Simulation summary

perovskite-type BaTiO₃ in which neodymium replaces 6 of the barium atoms and aluminum replaces 6 of the titanium atoms in 8 formula units, one quasi-random cell, stress-free, space group Ama2, pseudocubic axes a ≤ b ≤ c, single domain at 0 K and fixed strain
functional: r2SCAN+rVV10 with PBEsol's Born charges and ε∞
remark: this method missed its lab check
min. principal dielectric constant (static): 29.3
intermediate principal value of the static permittivity tensor: 32.7
maximum principal static relative permittivity: 36.6

defective SrHfO₃ in the perovskite structure with 1 O vacancy and 2 Sr-site Na per 8 f.u., stress-free Pm cell, most stable ordering found, pseudocubic frame with a ≤ b ≤ c, single-domain state at 0 K, strain held fixed
functional: r2SCAN+rVV10 with PBEsol's Born charges and ε∞
remark: this method missed its lab check; its force constants are noisier than usual
min. principal dielectric constant (static): 22.6
intermediate principal value of the static permittivity tensor: 25.8
maximum principal static relative permittivity: 26.8

(111)-stacked superlattice of perovskite-structured CaTiO₃ and CaZrO₃, period of 3 + 1 cation planes, relaxed to zero stress, P21/c, pseudocubic frame with a ≤ b ≤ c, mechanically clamped single-domain response at 0 K
functional: LDA
remark: the same calculation in r2SCAN+rVV10 missed its lab check; r2SCAN+rVV10 overestimates undoped CaTiO3's permittivity
min. principal dielectric constant (static): 87.4
intermediate principal value of the static permittivity tensor: 100
maximum principal static relative permittivity: 100

CaTiO₃ perovskite with combined La_Ca and K_Ca substitution (1 and 1 per 8 f.u.), lowest arrangement found, stress-free, space group R3, pseudocubic axes a ≤ b ≤ c, single domain at 0 K and fixed strain
functional: r2SCAN+rVV10 with PBEsol's Born charges and ε∞
remark: this method missed its lab check; the perovskite cell's tilts and polarity may come from its cation order; a very soft mode makes the permittivity uncertain along one axis; the cell is polar, so this may be a frozen ferroelectric's response; r2SCAN+rVV10 overestimates undoped CaTiO3's permittivity
min. principal dielectric constant (static): 56.1
intermediate principal value of the static permittivity tensor: 188
maximum principal static relative permittivity: 188

(001)-stacked superlattice of perovskite-structured SrTiO₃ and SrZrO₃, alternating 3 and 1 cation layers, stress-free, SG Pc (No. 7), pseudocubic a ≤ b, single-domain, T = 0 K, clamped lattice
functional: LDA
remark: the same calculation in r2SCAN+rVV10 missed its lab check; the cell is polar, so this may be a frozen ferroelectric's response; its symmetry isn't settled; omits the quantum motion that keeps real SrTiO3 non-polar
min. principal dielectric constant (static): 95.9
intermediate principal value of the static permittivity tensor: 201
lower bound on the highest principal static permittivity: 260

rutile TiO2 with 1 Ga for Ti and 1 P for Ti in 16 formula units, lowest arrangement found, stress-free, space group P1, the ideal rutile cell's axes a ≤ b, single domain at 0 K and fixed strain
functional: LDA
remark: the same calculation in r2SCAN+rVV10 missed its lab check; the rutile cell can't hold a distortion that may lower it; the cell is polar, so this may be a frozen ferroelectric's response; undoped rutile TiO2 comes out much too soft
min. principal dielectric constant (static): 101
intermediate principal value of the static permittivity tensor: 107
maximum principal static relative permittivity: 161

rutile TiO₂ supercell (16 formula units) with 1 Dy substituting for Ti and 1 F for O, lowest-energy configuration found, relaxed at zero stress, space group Cm, ideal rutile axes a ≤ b, single domain, clamped, 0 K
functional: PBEsol
remark: the same calculation in r2SCAN+rVV10 missed its lab check; the rutile cell can't hold a distortion that may lower it; the cell is polar, so this may be a frozen ferroelectric's response; undoped rutile TiO2 comes out much too soft
min. principal dielectric constant (static): 42.0
intermediate principal value of the static permittivity tensor: 297
maximum principal static relative permittivity: 310